r²SCAN gives arsenic dissolved at low concentration in Zr₂Hf₂N₃ (space group C2/m, monoclinic) a heat of solution of As of 0.60 eV, a heat of solution of As at saturation of 3.54 eV and a change of volume by one atom of As of 15.6 Å³.